Compound  Symmetry  Theory  net spin moment [μB per atom]
Al3CuV2  P63/mmc  r2SCAN  0.00
Al4PtCeGe2  R-3m  r2SCAN  0.00
Cu2OF2  Ibam  r2SCAN+U  0.00
Np3NaK4O12  Im-3m  r2SCAN  0.00
Fe3RuPt12  P4/mmm  r2SCAN  0.00
Ce3PuO8  Cmmm  r2SCAN+U  0.33
AgMn6(P3O10)(P2O7)2  P21/m  r2SCAN+U  0.13
CrCu2Te3  C2/m  r2SCAN  0.00
Cr3FrSe3  P63/m  r2SCAN  0.00
CuIrFe2  Cmmm  r2SCAN  0.00
VCrLi4O6  C2  r2SCAN+U  0.25
InVP2O8  C2/m  r2SCAN+U  0.00
Y-211 (Y-211)  -  r2SCAN  0.00
LiTl2SnBr6  P21/c  r2SCAN+rVV10  0.00
Eu2SBr2  R-3m  r2SCAN+rVV10  2.80
Cr3TeI6Cl  P3m1  r2SCAN+U+rVV10  0.00